DFT results

amorphous oxide of Ga and Zn in the atomic ratio 1:1, Ga atom (neighbours O at 1.85, 1.92 and 1.96 Å; H at 1.54 Å; nearest metal Ga at 2.91 Å; 1.54 Å from the defect) at interstitial H (charge -1; as H on metal; nearest metals Ga at 1.5 Å, Zn at 2.8 Å, Zn at 2.9 Å, Ga at 3.1 Å and Ga at 3.2 Å) | LAK ΔSCF on r²SCAN geometries (remark: not checked against measurements; a learned potential made the glass; usually not the lowest form at this charge; without the cell's charged background, about 0.2 eV higher per unit of positive charge) | Ga 2p chemical shift in binding energy, referenced to the average of all Ga sites in the defect-free film -0.45 eV